Computed values

We ran r2SCAN+rVV10 on TlCdSb in Pnma, No. 62 and found that its CIE 1976 lightness is 82, its colour parameter a* is -1, its yellowness (b*) is -2 and its chroma (C*ab) is 2.